Calculated properties

Task: estimate the r²SCAN on r²SCAN+rVV10 geometries result for a C atom (bonded to 3 H and N; one of 2 alike) of intact adsorbed 1,3-dimethylimidazol-2-ylidene on O(2×2)/Ru(0001) surface with hcp-site O at 1/4 ML coverage (coverage = 0.99/nm2) (remark: a bond of the surface opens).
Answer: ground-state QTAIM charge of C 0.29 e, Bader charge of C with the core hole (hole charge included) -0.80 e and adsorbate's uptake of Bader electrons in response to core ionisation (overstates the charge transfer) 0.60

Q: What does r²SCAN on r²SCAN+rVV10 geometries give for a C atom (bonded to 2 H, C and Ru; one of 2 alike) of gaseous tricarbonyl(2,3-dimethylbutadiene)ruthenium (Ru(dmbd)(CO)3) (single molecule in vacuum)?
A: The ground-state QTAIM charge of C is -0.20 e and the Bader charge of C with the core hole (hole charge included) is -1.19 e.

Q: What does r²SCAN on r²SCAN+rVV10 geometries give for a C atom (bonded to H and 2 C, and to 2 Mo of the surface; one of 4 alike) of intact adsorbed Ru(EtCp)2 on adsorbate-free Mo(110) (coverage = 0.89/nm2) (remark: partly dissociated, with a bond stretched by over 18%)?
A: The ground-state QTAIM charge of C is -0.39 e, the Bader charge of C with the core hole (hole charge included) is -1.22 e, the adsorbate's uptake of Bader electrons in response to core ionisation (overstates the charge transfer) is 0.84 and the spread of the C 1s initial-state shifts across like atoms (highest minus lowest) is 0.11 eV.

Task: estimate the DFT-r2SCAN result for P on C's site next to interstitial H in 4H-SiC (P63mc) (4H polytype, charge 0, on the C site with 4 Si at 1.89 Å).
Answer: q<sub>Bader</sub>(C) averaged over 3 atoms 3.6 Å from the defect center -2.71 e, Bader charge of one Si atom 4.3 Å from the defect center 2.73 e, q<sub>Bader</sub>(C) averaged over 2 atoms 4.7 Å from the defect center -2.74 e, Bader charge of one C atom 4.9 Å from the defect center -2.73 e and Bader charge of one Si atom 5.3 Å from the defect center 2.74 e